Computed values

According to DFT (r2SCAN), monoclinic lead cadmium plutonium oxide Pb2CdPuO6 [C2/m] has a magnitude of the spin contribution to the plutonium magnetic moment in the presence of SOC of 1.69 μ_B.

At the r2SCAN+U level, tetragonal InCrSbO6 [P42nm] shows a magnitude of the spin contribution to the chromium magnetic moment in the presence of SOC of 1.78 μ_B and a net spin moment μS from a spin-orbit calculation of 2.00 μB per formula unit.

According to DFT (r2SCAN), Ti4NiAu [P4/mmm] has a magnitude of the spin contribution to the nickel magnetic moment in the presence of SOC of 0.27 μ_B.

According to r2SCAN+rVV10, monoclinic barium cerium actinium selenide Ba2CeAcSe4 [P2/m] has a magnitude of the spin contribution to the cerium magnetic moment in the presence of SOC of 1.12 μ_B.

At the DFT (r2SCAN) level, trigonal intermetallic Sc2CoAgSn2 [P3m1] shows a magnitude of the spin contribution to the cobalt magnetic moment in the presence of SOC of 1.57 μ_B.

At the DFT (r2SCAN) level, USn3 [Pm-3m] shows a magnitude of the spin contribution to the uranium magnetic moment in the presence of SOC of 2.30 μ_B.

At the DFT (r2SCAN) level, Cs3WH8 [I-42m] shows a magnitude of the spin contribution to the tungsten magnetic moment in the presence of SOC of 0.29 μ_B.

According to r2SCAN+U, rhombohedral rubidium actinium plutonium oxide Rb4Ac3PuO8 [R-3m] has a magnitude of the spin contribution to the plutonium magnetic moment in the presence of SOC of 4.31 μ_B.

At the r2SCAN+rVV10 level, CsOsHCl6 [P-1] shows a magnitude of the spin contribution to the osmium magnetic moment in the presence of SOC of 1.06 μ_B.

At the DFT (r2SCAN) level, monoclinic lithium plutonium zirconium selenide Li2PuZr2Se6 [C2/m] shows a magnitude of the spin contribution to the plutonium magnetic moment in the presence of SOC of 4.71 μ_B and a magnitude of the spin contribution to the zirconium magnetic moment in the presence of SOC of 0.20 μ_B.

According to DFT (r2SCAN), tetragonal ytterbium iron germanide YbFe4Ge2 [P42/mnm] has a magnitude of the spin contribution to the iron magnetic moment in the presence of SOC of 2.73 μ_B and a net spin moment μS from a spin-orbit calculation of 10.34 μB per formula unit.

According to r2SCAN+rVV10, monoclinic potassium thallium neptunium telluride K3TlNp2Te6 [C2/m] has a magnitude of the spin contribution to the neptunium magnetic moment in the presence of SOC of 3.11 μ_B and a magnitude of the spin contribution to the tellurium magnetic moment in the presence of SOC of 0.08 μ_B.